formula & space group & method & remark & result \\
\hline
stillwellite-type PrGeBO5 & P31 & r2SCAN & - & heat of formation -2.73 eV atom⁻¹ \\
majindeite (Mg2Mo3O8) & - & r²SCAN and r²SCAN+U & signs depend on the cell's orientation & electronic term of the EO tensor element r51 1.22 pm/V; electronic term of the EO tensor element r13 0.69 pm/V; electronic term of the EO tensor element r33 -2.45 pm/V \\